Calculated properties

The reaction O-H* + O-Nb(OEt)4* → (O)2Nb(OEt)3* + EtOH (later ligand exchange; following O-H* + Nb(OEt)5 → O-Nb(OEt)4* + EtOH; the grafted Nb is bonded to one O and one OH of the surface) on a-SiO₂ slab with a surface OH concentration of 4.1 per nm² (lateral cell size 1.45 nm²) was studied in HSE06-D3(BJ)//r2SCAN+rVV10 with a CCSD(T) cluster correction (remark: r2SCAN+rVV10 missed its lab check on barriers; one patch of a glass that a learned potential made), where its activation energy equals 0.40 eV, its backward activation energy from the adsorbed product complex equals 1.00 eV and its effective activation barrier E_eff (maximum height of any state above any preceding state, desorption included) equals 1.45 eV. Within r2SCAN with semicore states, an In atom (bonded to 5 O at 2.02 to 2.27 Å) in In-Zn-O in the amorphous phase (In:Zn at. ratio 1:2) (sample 7, generated by quenching, no defect introduced) (remark: such values missed their lab check, which had only other elements; a learned potential made the glass) is found to have a ¹¹⁵In quadrupole coupling C_Q (eQV_zz/h) of -112 MHz. The point defect Mg_Ga in GaInZnO₄ (space group R3m) (modeled as ordered, charge state q = -1) was studied in PBEsol (partly with r2SCAN force constants) + T-matrix (remark: not checked against measurements; the defect's scattering is probably a little low; a charged defect's resonance can depend on the cell's size; the real, disordered material conducts heat much less well), where its frequency of the lowest phonon-scattering resonance, sharp or broad, determined from scattering phase shifts equals 2.5 THz. the [VO(NH₃)(OH)(H₂O)₃]⁺ cation in water (distorted octahedral, S = 1/2) was studied in B3LYP-D4/C-PCM with no outer waters, where its length of the O–H bond to the most positive H atom equals 0.971 Å, its zero point energy EZP equals 339.3 kJ mol⁻¹ and its co-ordination number of the vanadium centre equals 6. Interstitial Co in zinc-blende GaAs (space group F-43m) (charge +1, spin 1, about Td symmetry, nucleus: Ga with 4 As at 2.41 to 2.49 Å and 1 Co at 2.57 Å, 2.57 Å from the atom with the most spin, mean of 4 alike) was studied in hybrid DFT (HSE06) (remark: the isotropic part lacks core polarization), where its smallest-magnitude principal value of the ⁶⁹Ga hyperfine tensor equals 0.85 MHz, its intermediate-magnitude principal value of the ⁶⁹Ga hyperfine tensor equals 0.85 MHz and its ⁶⁹Ga principal hyperfine coupling constant (largest in magnitude) equals -2.00 MHz. Mg_S in free-standing monolayer 2H-WS₂ was studied in r2SCAN+rVV10 (remark: a lower bound, as the guest's own compounds aren't counted; not checked against measurements), where its W-rich formation energy for charge state q = 0, with magnesium supplied from its hcp metal equals 2.23 eV and its S-rich formation energy for charge state q = 0, with magnesium supplied from its hcp metal equals 3.50 eV. Within DFT (r2SCAN), the Ti_Hf–Liᵢ complex in baddeleyite-type HfO₂ (total spin moment of 1 μB in the 0 charge state and 2 μB in the -1 charge state) is found to have an offset ΔQ of the potential energy curve minima for charge states 0 and -1 of 1.49 amu^½ Å and a max. atomic displacement, 0/-1 of 0.17 Å. The point defect Ir_Si in zircon (ZrSiO₄) (under the most favourable growth conditions for the dopant, Δμ_Ir = -0.66 eV and Δμ_Si = -7.11 eV relative to the elemental phases) was studied in r2SCAN with HSE06 band edges (remark: not converged with the cell's size; not checked against measurements), where its formation energy (charge +3, Fermi level at VBM) equals -0.62 eV, its formation energy (charge +2, Fermi level at VBM) equals -0.03 eV, its formation energy (charge +1, Fermi level at VBM) equals 1.35 eV, its formation energy (charge 0, Fermi level at VBM) equals 3.68 eV, its formation energy (charge -1, Fermi level at VBM) equals 7.55 eV and its formation energy (charge -2, Fermi level at VBM) equals 12.10 eV. Pt migration by the vacancy mechanism in RuSi (space group Pm-3m) (on Si's site, paired with a vacancy of Si) was studied in PBEsol on r2SCAN geometries (remark: not checked against measurements), where its Eb(solute–vacancy), with Eb > 0 for attraction equals -0.02 eV. Within rev-vdW-DF2, an ordered monolayer of the carboxylic acid C11H5F17O2 (R-COOH → RCOO* + ½ H2, R = 1H,1H,2H,2H-perfluorodecyl) on bare Au(111) surface (molecules packed at 2.29 per nm², 1 to a cell) (remark: this kind of calculation missed its lab check; without the herringbone reconstruction) is found to have a molecular layer thickness, taken as the vertical distance from the uncoated surface's top atom to the layer's top atom, H not counted of 11.1 Å. Within DFT (r2SCAN), N on C's site next to a vacancy of C in 4H-SiC (space group P63mc) (on the hexagonal site of C and the quasi-cubic site of C, net spin 1 μB at charge 0 and 0 μB at charge -1) (remark: such energies were too low in their lab check) is found to have a vertical emission energy for radiative capture of an electron by the defect in charge state 0 of 0.38 eV, a vertical photoionization energy for electron emission from charge state -1 of 1.33 eV, a vertical photoluminescence energy for hole capture at charge -1 of 1.28 eV and a Franck-Condon photoionization energy for hole release from charge 0 of 2.23 eV. An ordered monolayer of the phosphonic acid C18H39O3P (R-PO(OH)2 → RPO3H* + H*, R = octadecyl, H* on a surface anion) on bare GaN(10-10) (2.43 molecules per nm², 2 per cell) was studied in r2SCAN+rVV10 on rev-vdW-DF2 geometries (remark: this kind of calculation missed its lab check; such changes were mostly too negative; protons moved, so the layer isn't quite the equation's product), where its vacuum level shift ΔE_vac on coating, excluding band bending equals 0.80 eV. Within r2SCAN ΔSCF on HSE06 geometries, an added F atom (bonded to 1 C at 1.48 Å and 1 Al at 2.15 Å with an angle of 112°; 0.4 Å into the amorphous Al2O3 from the interface at the C face (000-1) of 4H-SiC) at a C dangling bond (backed by three Si) with added F (charge 0; 0.4 Å into the 4H-SiC from the interface at the C face (000-1) of 4H-SiC) in a stack of Al₂O₃ on (0001) 4H-SiC (remark: atoms' shifts narrowly missed their lab check; one small model of the interface; includes a wider rearrangement of the stack) is found to have a F 1s XPS peak position in binding energy (4H-SiC VBM at zero, calibrated to one measured peak) of 685.77 eV. Within rev-vdW-DF2, the band of the antisymmetric C-H stretch of CH2 bonded to two C (one mode per cell) at the reacting site after the step N-H* + Ru(EtCp)(dmpd) → N-Ru(EtCp)* + Hdmpd (dmpd = 2,4-dimethylpentadienyl) on (0001)-oriented β-Si₃N₄ with 6.0 NH₂ and 6.0 NH surface species per nm² (A_cell = 1.5 nm²) (remark: not checked against measurements; the product may have lower forms) is found to have an out-of-plane IR intensity per cell of 3.0 km/mol. Within HSE06 on r2SCAN+rVV10 geometries, an antiparallel bilayer of CdI2-type ZnBr2 on PtSe2 in AbC BaC stacking (sites lettered from the bottom, anions in capitals, strained to a common lattice) (remark: not checked against measurements) is found to have a Γ-point valence band edge referenced to the upper vacuum level of -6.009 eV, a projected weight of the highest-energy valence band state on layer 1 from the bottom of 100 %, a projected weight of the highest-energy valence band state on layer 2 from the bottom of 0.00 %, a conduction band edge position Ec relative to the upper vacuum level, at 0.44 of the way from the zone center to M of -4.052 eV, a contribution of layer 1 from the bottom to the conduction band minimum of 98 % and a contribution of layer 2 from the bottom to the conduction band minimum of 2 %. the gas-phase dissociative ionization e⁻ + RuH(hfac)(CO)2 → Ru(hfac)(CO)2⁺ + H + 2 e⁻ (hfac: hexafluoroacetylacetonato) was studied in B2GP-PLYP-D3(BJ)//ωB97X-D3(BJ) (remark: not checked against measurements), where its thermochemical threshold Eth(0 K) equals 11.49 eV. Within TASK on r2SCAN geometries, InP (F-43m) with F on 3.12% of the P sites (6.1×10²⁰ cm⁻³) (periodic array of neutral dopants, at the undoped r2SCAN+rVV10 lattice, site symmetry mm2, no spin-orbit coupling) (remark: not checked against measurements; another form is close in energy, and other methods may prefer it) is found to have a ΔE on doping of the lowest split VBM level of -0.103 eV, a spectral weight of the lowest sublevel of the split valence band edge of 58 %, a dopant-induced energy shift of the second-lowest-lying state split from the valence-band edge of 0.031 eV and a spectral weight of the second-lowest sublevel of the split valence band edge of 29 %. An In atom (bonded to 5 O; to 6 O without the defect; 2.31 Å from the defect) at an O vacancy holding one H (charge +1; as H on metal; the missing O was bonded to 1 In and 2 Ga; nearest metals Ga at 1.9 Å, In at 2.3 Å, Ga at 2.8 Å, In at 3.5 Å and In at 3.6 Å) in In-Ga-O in the amorphous phase (In:Ga at. ratio 1:1) was studied in HSE06 on r2SCAN geometries (remark: such values missed their lab check, which had only other elements; a learned potential made the glass), where its ¹¹⁵In quadrupole coupling C_Q (eQV_zz/h) equals 376 MHz. Si segregated to the coincidence interface between Ru(0001) and TiN(001) (1 solute per 1.01 nm², 16:11 surface unit cell match, twist angle 4.3°, TiN strain 3.1% and -0.2%) was studied in DFT-PBEsol (remark: not checked against measurements; an idealized interface, with no sites tried inside the TiN), where its energy change on moving the solute from a substitutional site in bulk Ru to the most stable segregation site equals -1.26 eV. zinc blende ZnS with Cd on 33.3% of the cation sites (stress-free, one quasi-random Zn32Cd16S48 cell) was studied in DFT (r2SCAN) (remark: not checked against measurements), where its ΔE relative to wurtzite equals -4.4 meV per formula unit. Within r2SCAN+rVV10, a heterobilayer of HfSSe over ZrS₂, stacked AbC CaB, with atomic planes S, Hf, Se from the bottom up in the upper layer (registry given bottom first, anions in caps, strained to a shared lattice constant a) (remark: not checked against measurements) is found to have an interlayer sliding energy measured from the AbC AbC registry of 73.92 meV per unit cell, an interlayer gap Δz between the interfacial atomic planes of 3.579 Å and a potential step (top vacuum minus bottom vacuum) of -19.0 mV. The Sr_Hf–Ti_Hf complex in ZrHfO₄ (space group Pc) (polar orthorhombic phase, Hf and Zr in alternate (001) planes, charge -1, spin 1/2, about C1 symmetry, nucleus: Ti with 6 O at 1.77 to 2.22 Å, part of the defect, 3.87 Å from the atom with the most spin) was studied in PBEsol on HSE06 geometries (remark: transition-metal guests' couplings missed their lab check; this charge is never the stable one), where its isotropic part of the ⁴⁷Ti hyperfine tensor equals 0.02 MHz and its axial component of the ⁴⁷Ti hyperfine tensor, (A∥ − a_iso)/2 equals -0.04 MHz. Within DFT (r2SCAN), the point defect Be_Ta in TaB₂ (space group P6/mmm) (remark: not checked against measurements; the ideal crystal is unstable in this method) is found to have a solution energy of Be relative to bulk Be and bulk Ta of 1.84 eV. Co substituting for Si at the (011) twin boundary in MnP-type NiSi (1.51 solute atoms per nm²) was studied in DFT-PBEsol (remark: the solute's site lies off the boundary plane), where its Co impurity moment equals 1.59 Bohr magnetons. Within hybrid DFT (HSE06), Cl_i defect in amorphous In-Ga-Zn oxide, cation ratio In:Ga:Zn = 4:1:1 (site where the defect resides as a chloride anion in charge state -1, Cl coordinated by Zn (2.33 Å), Zn (2.52 Å) and In (2.64 Å), Fermi level at the conduction band minimum, relative to ½Cl₂) (remark: a learned potential made the glass; not checked against measurements; one site in one model; includes a lasting rearrangement of the glass) is found to have an E^f (q = -1) of -0.99 eV. The etch reaction LaCl3(s) + 3 H(Me2amd)(g) → La(Me2amd)3(g) + 3 HCl(g) (Me2amd = N,N'-dimethylacetamidinate) of bulk LaCl₃ crystal (space group P63/m) was studied in HSE06-D3(BJ)//r2SCAN+rVV10 (remark: only r2SCAN+rVV10 has a lab check's verdict), where its energy change of the overall reaction per etched atom equals 5.22 eV. cation–anion codoped Pca2₁ ZrO₂ (V on 3.12% of cation sites, N on 1.56% of anion sites) (fully relaxed, one Zr₃₁VO₆₃N special quasirandom structure (SQS), single-domain, x_1 along the long axis and x_3 along P, with P referenced to fluorite) was studied in r2SCAN+rVV10 (remark: not checked against measurements), where its elastic constant C44 equals 84 GPa, its elastic constant C55 equals 81 GPa and its elastic constant C66 equals 119 GPa. Within ωB97M-V/SMD//B3LYP-D4 with no outer waters, the aqueous conversion of [Cu(NO3)(OH)(H2O)4] (octahedral, doublet, ligand bound by 1 O) to [Cu(NO3)(OH)(H2O)2] (square planar, doublet, ligand bound by 1 O) (balanced by liquid water; ligand, in any protonation state: nitrate) (remark: not checked against measurements) is found to have a standard-state Gibbs free energy change (25 °C) of -5.9 kJ mol⁻¹. Within rev-vdW-DF2, CH₃CHI adsorbed on the (0001) surface of ruthenium precovered with 1.3 hfac per nm² (1.59 nm² cell, hfac: hexafluoroacetylacetonate) (remark: this method missed its lab check on clean surfaces) is found to have a formation energy E_f with respect to gaseous CH₄, HI and H₂ of -0.12 eV. Within hybrid DFT (HSE06), Ir on Ge's site in Ge4SeS3 (space group P-1) (an ordered alloy, on the 2i site with 2 S + 1 Se neighbours at a mean 2.48 Å) (remark: spin-orbit coupling matters here, and is left out; less sure for a partly filled d or f shell; a charge may not be stable) is found to have a transition level ε(0/1+) measured from the VBM of 0.72 eV, a transition level ε(0/1+) measured down from the CBM of 0.92 eV, a transition level ε(1-/0) measured from the VBM of 0.79 eV, a transition level ε(1-/0) measured down from the CBM of 0.84 eV, a transition level ε(2-/1-) measured from the VBM of 1.23 eV and a transition level ε(2-/1-) measured down from the CBM of 0.41 eV. Interstitial Cu at the intrinsic stacking fault on (111) in AlSb (space group F-43m) (charge +1) was studied in r2SCAN (VASP) (remark: not checked against measurements; uncertain by about 0.005 eV from the potential step across the fault), where its minimum segregation energy over sites in the planar fault, for the side of the polar fault on which the defect has the lower energy, negative if bound to the fault equals -0.074 eV. Within harmonic transition-state theory on r2SCAN+rVV10//rev-vdW-DF2, the reaction Al(CH3)3* → Al(CH3)2* + CH3* on Al/Ni-terminated NiAl(110) precovered with 2.4 dmap per nm² (1.64 nm² cell, dmap: 1-dimethylamino-2-propoxide) (remark: the same calculation in rev-vdW-DF2 missed its lab check on clean surfaces' barriers; the layer has a lower arrangement that the search missed; the saddle has no imaginary mode on a rigid slab) is found to have a log₁₀ of the forward rate constant kf (s⁻¹) at 200 °C of 8.7, a log₁₀ of the forward rate constant kf (s⁻¹) at 300 °C of 8.9 and a log₁₀ of the forward rate constant kf (s⁻¹) at 400 °C of 9.0.